Simulation summary

We ran PBEsol on Co at the coincidence interface of Ru(0001) with Ta-terminated WC-type TaN(0001) (one solute atom per 1.01 nm², matched at 16:13 surface cells, rotated by 13.9°, TaN strained by 2.2% and 2.2%) (remark: the same calculation in r2SCAN missed its lab check; an idealized interface, with no sites tried inside the TaN; the conductor would break within itself first) and found that its change in Griffith work of interfacial separation per solute atom (Rice-Wang, negative if embrittling), solute on the TaN fracture surface is 0.49 eV.